DFT results

Ni-Ir-Zn-Ga compound Ni₆IrZn₃Ga₂ in Pmmm
functional: r²SCAN
volume per atom: 11.8 Å3/atom

Hf-Zr-Ru compound HfZrRu₂ in Fm-3m
functional: r²SCAN
volume per atom: 17.1 Å3/atom